With PBEsol at r2SCAN's lattice, we obtain for Hf on Al's site next to interstitial N in wurtzite AlN in P63mc (charge -2, Cs symmetry, local vibrational mode: the 3rd highest of 3, mostly of atoms other than the defect's N) a harmonic mode frequency ω (72-site supercell, Brillouin zone sampled at one point) of 995 cm-1. With non-spin-polarized r2SCAN+rVV10//rev-vdW-DF2, we obtain for the surface reaction NH_ads + O_ads → OH_ads + N_ads on Mo(110) (remark: the same calculation in rev-vdW-DF2 missed its lab check; these minima needn't be the lowest) an E_a,fwd (from the adjacent pre-TS minimum) of 1.599 eV and a reverse activation energy relative to the adjacent product-side local minimum of 0.654 eV. With PBEsol on HSE06 geometries, we obtain for Au(i) in monoclinic hafnium(IV) oxide in P21/c (charge +2, spin 1/2, about Ci symmetry, nucleus: Au with 4 O at 2.09 to 2.10 Å and 2 Hf at 2.61 Å, part of the defect and with the most spin) (remark: this charge is never the stable one) a ∫(ρ↑ − ρ↓) dV over the atom's Voronoi cell of 0.416 electrons. With rev-vdW-DF2, we obtain for the surface step SiF* + H* → HF* + Si* over Si-terminated NbSi2(10-12) a d_TS(F-Si), breaking bond of 2.00 angstrom, a F···H distance in the TS geometry (bond making) of 1.08 angstrom, a transition-state imaginary-mode wavenumber with immobile slab atoms, sign dropped of 370 cm-1, a Bader charge on the adsorbate in the transition state (net) of -0.23 e and a ZPE correction to E_a,fwd of -0.06 eV. With HSE06 on r2SCAN geometries, we obtain for a Zn atom (bonded to 4 O; 3.40 Å from the defect) at an O vacancy holding one H (charge -1; as H on metal; the missing O was bonded to 1 In and 3 Zn; nearest metals Zn at 1.7 Å, In at 2.0 Å, Zn at 2.3 Å, Zn at 3.1 Å and Zn at 3.2 Å) in low-density a-InGaZnO4 (ρ = 4.75 g/cm³) (remark: such values missed their lab check; a learned potential made the glass; it may ionize in a larger cell; metals trap two of the electrons, and in HSE06 such forms are almost never as stable as charge +1) a ⁶⁷Zn quadrupolar coupling constant C_Q of -21.3 MHz. With transition-state theory on optB88-vdW//r2SCAN+rVV10, we obtain for the reaction aniline → NHPh* + H* (by N-H scission, on the surface's metal atoms) on (0001)-oriented Ru with a (2×2) superstructure of hcp-bound O (one O per four surface Ru atoms) (in-plane cell area 1.01 nm², pressure of the gas 10 Pa) (remark: r2SCAN+rVV10 missed its lab check on sticking probabilities; assumes that the H is carried off; with estimated vibrations) a log10 of the site-normalized net reaction rate in s⁻¹ at 150 °C, with competing channels neglected of -3.4, a log10 of the site-normalized net reaction rate in s⁻¹ at 250 °C, with competing channels neglected of -0.3, a log10 of the site-normalized net reaction rate in s⁻¹ at 350 °C, with competing channels neglected of 0.5 and a log10 of the site-normalized net reaction rate in s⁻¹ at 450 °C, with competing channels neglected of 0.3. With DD-r2SCAN, we obtain for a F(O)-Va(Si) pair in alpha-quartz silicon(IV) oxide in P3221 (ground-state structure at each charge state q) (remark: depends on the cell's size; not checked against measurements) a lowest eigenvalue of the elastic dipole tensor in charge state -1, with the Fermi level at the VBM (positive for lattice expansion) of -15.8 eV, an intermediate principal value of the force dipole tensor (elastic dipole, positive for dilation of the crystal) in the -1 charge state, E_F at the valence band top of 4.8 eV and a maximum eigenvalue of the elastic dipole tensor P_ij for q = -1 and E_F = E_VBM (positive = expansive) of 7.5 eV. With HSE06 on r2SCAN geometries, we obtain for an In atom (neighbours O at 2.07, 2.09, 2.14, 2.25 and 2.29 Å; nearest metal Ga at 3.02 Å; 5.42 Å from the defect) at an O vacancy (charge +1; the missing O was bonded to 2 In, 1 Ga and 1 Zn; nearest metals Ga at 1.8 Å, Zn at 1.9 Å, In at 2.7 Å, In at 2.7 Å and Zn at 3.3 Å) in amorphous 2:1:2 indium-gallium-zinc oxide (remark: a learned potential made the glass; this form is never the stable one in HSE06) a s-like net spin within the atom's PAW radius of 0.001 electrons, a p-projected spin density integrated over the atomic PAW sphere of 0.000 electrons and a d-projected spin population within the atomic PAW sphere of 0.000 electrons. Calculations on the reaction O-H* + CoCp(CO)2 → O-Co(CO)2* + CpH (CoCp(CO)2 = dicarbonyl(cyclopentadienyl)cobalt) on amorphous Al2O3 surface bearing 7.2 OH groups per nm² (cell footprint 1.11 nm²) with optB88-vdW//r2SCAN+rVV10 (remark: r2SCAN+rVV10 missed its lab check on barriers; one patch of a glass that a learned potential made; the slab has a lower form) yield a ΔE_TS (vs. separated reactants) of 0.34 eV. Calculations on gaseous Cr(CO)2⁻ (quartet, anion of: dicarbonylchromium) with r2SCAN-D4//ωB97X-D3(BJ) (remark: the doublet is spin-contaminated, so the true gap may differ much; a ground state's spin is unsure) yield a change in electronic energy from quartet to doublet of 0.18 eV. With PBE0-D3(BJ)//ωB97X-D3(BJ), we obtain for the splitting of a free C2F2 molecule into neutral C2F and F fragments (parent molecule: difluoroacetylene) (remark: not checked against measurements) a BDE(0 K) of 5.38 eV. Calculations on In(acac)3 adsorbed on the clean Cu(111) surface (undissociated, 0.67 molecules/nm²) with r2SCAN+rVV10 (remark: partly dissociated, with a bond stretched by over 18%; at best metastable, as a reacted form is lower in r2SCAN+rVV10) yield a deformation energy of the surface of 0.30 eV, a distortion energy of the adsorbate, E_dist,ads of 3.89 eV, an adsorbate-surface interaction energy relative to the deformed fragments of -6.51 eV and a dispersion component of the adsorption energy from the nonlocal correlation functional of -1.54 eV.